| Formula | Symmetry | Case | Theory | Result | expt. |
|---|---|---|---|---|---|
| monoclinic ordered Mg$_{0.5}$Zn$_{0.5}$Bi$_2$O$_6$ | No. 6 | - | DFT-PBEsol | lattice constant a 5.344 Å; lattice constant b 7.854 Å; c 5.724 Å; density 7.724 g/cm³; mean nearest-neighbor separation 2.085 Å; conventional unit-cell parameter β 90.17 ° | - |
| ZrO2 | Pbcn | - | DFT-PBEsol | lattice constant a 4.859 Å; lattice constant b 5.827 Å; c 16.07 Å; density 5.397 g/cm³; mean nearest-neighbor separation 2.076 Å; min. NN distance for Zr 2.033 Å | ZrO2 (phase not stated): density = 5.8 g/cm³ (ceramic, 298 K) |
| MoSTe | P3m1 | +1% biaxial strain in the (0001) plane | rev-vdW-DF2 | lattice constant a 3.391 Å; c 26.29 Å; density 6.483 g/cm³; mean nearest-neighbor separation 2.563 Å; shortest S–neighbor distance in the first coordination shell 2.437 Å; longest center-to-vertex distance in the S coordination polyhedron 2.464 Å | - |
| tetragonal VMoZn$_6$ | No. 123 | - | DFT-PBEsol | lattice constant a 3.771 Å; c 7.571 Å; density 8.317 g/cm³; mean nearest-neighbor separation 2.652 Å; shortest V–neighbor distance in the first coordination shell 2.647 Å; longest center-to-vertex distance in the V coordination polyhedron 2.666 Å | - |
| trigonal MoReS$_3$Se | No. 156 | - | PBE+D3(BJ) | lattice constant a 3.173 Å; c 24.32 Å; density 7.163 g/cm³; mean nearest-neighbor separation 2.417 Å | - |
| trigonal Y$_2$GaAsN$_4$ | No. 156 | 3 GPa | DFT-PBE | lattice constant a 3.756 Å; c 10.04 Å; density 5.126 g/cm³; mean nearest-neighbor separation 2.056 Å; average distance from the As site to its 4 nearest neighbors 2.105 Å | - |
| rhombohedral ordered Ga$_{0.5}$Al$_{0.5}$As$_{0.5}$Sb$_{0.5}$ | No. 160 | uniaxially strained by -1% along [0001] | DFT-PBEsol | lattice constant a 4.180 Å; c 20.28 Å; density 4.763 g/cm³; mean nearest-neighbor separation 2.501 Å; shortest Sb–neighbor distance in the first coordination shell 2.591 Å; longest center-to-vertex distance in the Sb coordination polyhedron 2.654 Å | - |
| anti-Ruddlesden-Popper Sr4Sb2O | I4/mmm | - | DFT-PBEsol | lattice constant a 4.938 Å; c 17.11 Å; density 4.854 g/cm³; mean nearest-neighbor separation 2.828 Å; shortest O–neighbor distance in the first coordination shell 2.469 Å; longest center-to-vertex distance in the O coordination polyhedron 2.469 Å | - |
| orthorhombic ordered Ta$_{0.25}$Nb$_{0.75}$Bi | No. 25 | 3 GPa | DFT-PBE | lattice constant a 3.818 Å; lattice constant b 3.828 Å; c 12.37 Å; density 11.90 g/cm³; mean nearest-neighbor separation 2.862 Å; shortest Ta–neighbor distance in the first coordination shell 2.863 Å | - |
| MgNiMn3O8 | R-3m | - | PBE+U | lattice constant a 5.876 Å; c 14.64 Å | - |
| tetragonal CrReS$_6$ | No. 83 | 5 GPa | DFT-PBEsol | lattice constant a 5.746 Å; c 4.414 Å; density 4.907 g/cm³; mean nearest-neighbor separation 2.134 Å; shortest Re–neighbor distance in the first coordination shell 2.207 Å; longest center-to-vertex distance in the Re coordination polyhedron 2.311 Å | - |
| tetragonal GaTiTaO$_6$ | No. 102 | - | DFT-PBE | lattice constant a 4.682 Å; c 9.065 Å; density 6.592 g/cm³; mean nearest-neighbor separation 1.983 Å; shortest Ta–neighbor distance in the first coordination shell 1.993 Å; longest center-to-vertex distance in the Ta coordination polyhedron 2.015 Å | - |